Simulation summary

The V_Pt⁰ defect (site 6 of 7) in Ag3 Pt13 in #38 (periodic cell with 32 atoms) was studied in GGA-PBEsol, where its density of states N(E) averaged over approximately E_F ± 0.4 eV equals 1.228 states/eV per atom.
A neutral Ti-on-Pt antisite (site 1 of 2) in TiPt3Se8 in P-3m1 (36-atom cell) was studied in rMS-RPBEl (remark: doubtful: the average over energy may be far from the value at the Fermi level itself, and can even change the other way), where its density of states N(E) averaged over approximately E_F ± 0.4 eV equals 0.293 states/eV per atom.